* hydroxylated m-ZrO2(-111) at a bridging OH coverage of 4.5 nm⁻², N atom (bonded to 2 C and Zr, and to Zr of the surface; one of 2 alike) of intact adsorbed Zr(NMe2)4, adsorbed at a surface density of 0.75 × 10¹⁴ per cm²: r2SCAN ΔSCF on r2SCAN+rVV10 geometries (remark: not checked against measurements; a bond of the surface opens) N 1s BE shift vs. N bonded to 2 C and Zr in TDMAZ vapor -0.45 eV, ΔE_initial(N 1s) relative to N bonded to 2 C and Zr in Zr(NMe₂)₄(g) 0.66 eV, core-hole screening contribution to the nitrogen 1s shift relative to N bonded to 2 C and Zr in gaseous Zr(NMe2)4 -1.11 eV
* hydroxylated wurtzite ZnO(0001), with 5.6 bridging OH per nm², surface Zn atom (bonded to 3 O, and to O of the adsorbate; 1.3 Å below the adsorbate-free surface's top heavy atom; one of 2 alike) beside intact adsorbed CO2, coverage 0.92 per nm²: r2SCAN ΔSCF on r2SCAN+rVV10 geometries (remark: the slab has an unscreened polarization field; a bond of the surface opens) Zn 2p3/2 final-state shift vs. the substrate line 0.17 eV
* gas-phase dissociative electron attachment e⁻ + FeCpMe(CO)2 → FeMe(CO)2 + Cp⁻: B2GP-PLYP-D3(BJ)//ωB97X-D3(BJ) (remark: not checked against measurements; the double hybrid and the other functionals disagree; a ground state's spin is unsure; spin-contaminated) thermochemical reaction threshold ΔE(0 K) 2.91 eV
* α-cristobalite SiO2(101) with 4.9 single silanols per nm², reaction O-SiH2(NMe2)* + NH3 → O-SiH2(NH2)* + HNMe2 (co-reactant's ligand exchange; following O-H* + SiH2(NMe2)2 → O-SiH2(NMe2)* + HNMe2; the grafted Si is bonded to one O of the surface), 1.63 nm² cell: transition-state theory on RPBE//r2SCAN+rVV10 (remark: r2SCAN+rVV10 missed its lab check on barriers; a higher saddle may lie on the way) log10 of the barrier-crossing rate in s⁻¹ per vacant site from the gas phase at 100 °C and 1 Torr -9.9, log10 of the barrier-crossing rate in s⁻¹ per vacant site from the gas phase at 200 °C and 1 Torr -7.8, log10 of the barrier-crossing rate in s⁻¹ per vacant site from the gas phase at 300 °C and 1 Torr -6.4, log10 of the barrier-crossing rate in s⁻¹ per vacant site from the gas phase at 400 °C and 1 Torr -5.4, log10 surface reaction rate constant (s⁻¹, from the adsorbed state, 100 °C) -3.3, log10 surface reaction rate constant (s⁻¹, from the adsorbed state, 200 °C) -0.4
* hydroxyl-terminated β-Ga2O3(010), 5.8 terminal OH and 5.8 bridging OH per nm², reaction O-H* + Sn(OMe)4 → O-Sn(OMe)3* + MeOH (first ligand exchange), 1.37 nm² surface cell: r2SCAN+rVV10 (remark: this method missed its lab check on barriers; a higher saddle may lie on the way; other bonds change too; the path ends above the lowest product, and the step's own rise may be far lower) overall activation energy, largest rise from any state to a later one, with desorption included 3.06 eV
* amorphous In-Ga oxide (In:Ga = 1:5), Ga atom (bonded to 4 O; 3.67 Å from the defect) at an O vacancy (charge +2; the missing O was bonded to 1 In and 2 Ga; nearest metals Ga at 2.1 Å, In at 2.3 Å, Ga at 3.1 Å, Ga at 3.5 Å and In at 3.6 Å): LAK on r2SCAN geometries (remark: such values missed their lab check; a learned potential made the glass) ⁷¹Ga quadrupole coupling constant (C_Q) 13.2 MHz
* GaN(0001), with OH on three in four of the top Ga atoms and H2O on the rest, Si atom (in C3H9Si; bonded to 3 C, and to O of the surface) of reacted SiMe3Cl (split into C3H10OSi (with OH from the slab, with no bond to the surface) and Cl (on Ga)), coverage 0.95 per nm²: r2SCAN ΔSCF on r2SCAN+rVV10 geometries (remark: its lab check passed, but had no case like this; the slab has an unscreened polarization field; the surface is metastable, as it has a lower form; the slab's own field lowers the top's lines by roughly 0.2 eV against the substrate's; other products may be lower) binding energy Eb of the silicon 2p3/2 level with respect to the vacuum level of the surface without adsorbates (calibrated to one measured line) 105.80 eV
* uncovered (110) face of tungsten, surface W atom (bonded to 10 W, and to 2 C of the adsorbate; 0.1 Å above the adsorbate-free surface's top heavy atom; one of 2 alike) beside the adsorbed product of the step CoCp2 → Co(C5H5)* + C5H5*, adsorbed at a surface density of 0.88 × 10¹⁴ per cm²: RPBE ΔSCF on r2SCAN+rVV10 geometries (remark: its lab check passed, but had no case like this; the product may have lower forms) W 4f7/2 core-level binding energy (CLBE, Fermi-level reference, aligned to one measured peak) 31.25 eV, XPS chemical shift of W 4f7/2 from the substrate component -0.14 eV
* O interstitial near the amorphous HfO2/monolayer MoS2 interface, 0.0 Å into the monolayer MoS2 from interface 2, bonded to 1 Hf + 1 S at charge 0, bonded to 1 Hf + 1 S at charge -2: HSE06+D3(BJ) (remark: one site in one model; a metastable level; includes a wider rearrangement of the stack; not converged with the cell's size; this method missed its lab check) ε(0/-1) − E_VBM (monolayer MoS2) 2.03 eV, EC − ε(0/-1) for monolayer MoS2 0.09 eV, ε(0/-1) − E_VBM, a-HfO2 2.94 eV, depth of the (0/-1) defect level below the conduction band edge of amorphous HfO2 2.61 eV, ε(-1/-2) − E_VBM (monolayer MoS2) 1.94 eV, EC − ε(-1/-2) for monolayer MoS2 0.18 eV
* amorphous indium gallium zinc oxide with an atomic ratio of In:Ga:Zn = 2:1:3, Ga atom (bonded to 4 O; 2.63 Å from the defect) at interstitial H (charge -1; as a hydroxyl; nearest metals Ga at 2.3 Å, Zn at 2.6 Å, Ga at 2.6 Å, In at 2.8 Å and In at 2.8 Å): r²SCAN (remark: such values missed their lab check; a learned potential made the glass; metals trap two of the electrons, and in HSE06 such forms are almost never as stable as charge +1; includes a lasting rearrangement of the glass) ⁷¹Ga quadrupole coupling constant (C_Q) 9.2 MHz, electric-field-gradient (EFG) asymmetry η 0.46
* gaseous SiI(NMe2)2, name: bis(dimethylamido)iodosilicon: G0W0@ωB97X-D3(BJ)//ωB97X-D3(BJ) (remark: not checked against measurements) electron binding energy of occupied level 7, numbered downward from the highest with degenerate levels taken together 10.4 eV, electron binding energy of occupied level 8, numbered downward from the highest with degenerate levels taken together 11.4 eV, electron binding energy of occupied level 9, numbered downward from the highest with degenerate levels taken together 11.8 eV, electron binding energy of occupied level 10, numbered downward from the highest with degenerate levels taken together 12.6 eV, electron binding energy of occupied level 11, numbered downward from the highest with degenerate levels taken together 13.3 eV, electron binding energy of occupied level 12, numbered downward from the highest with degenerate levels taken together 14.1 eV
* Ir(111), with a quarter layer of O in fcc hollows (2×2), surface O atom (bonded to Ir, and to Ti of the adsorbate; 0.7 Å above the adsorbate-free surface's top heavy atom) beside intact adsorbed TiF4, coverage 0.98 per nm²: PBEsol ΔSCF on r2SCAN+rVV10 geometries (remark: its lab check passed, but had no case like this; partly dissociated, with a bond stretched by over 18%; a bond of the surface opens) O 1s core-level binding energy (CLBE, Fermi-level reference, aligned to one measured peak) 529.38 eV